{"compound": "adsorbate-free wurtzite ZnO(101̄0)", "system": "top Zn atom (originally bonded to 3 O) carrying 2 Cl and 1 THF (the surface has 2 H on its O atoms), 1.34 nm² cell", "method": "r2SCAN+rVV10", "remark": "a state may be metastable", "Bader charge of the Zn atom [e]": 1.30, "total Bader charge of the ligands [e]": -1.23, "outward displacement of the Zn atom [Å]": 1.81, "length of the Zn atom's shortest bond to the surface [Å]": 2.08, "number of the Zn atom's remaining bonds to the surface": 2}